Calculated properties

formula & symmetry & case & method & change in volume [%] \\
\hline
rhombohedral BaHgF$_4$ & R$\bar{3}$m, #166 & under an applied pressure of 4 GPa & DFT-PBEsol & -4.532 \\
tetragonal ordered Ge$_{0.75}$Sn$_{0.25}$S$_{0.5}$Te$_{0.5}$ & P4/mmm, #123 & under an applied pressure of 1 GPa & DFT-r2SCAN & -1.646 \\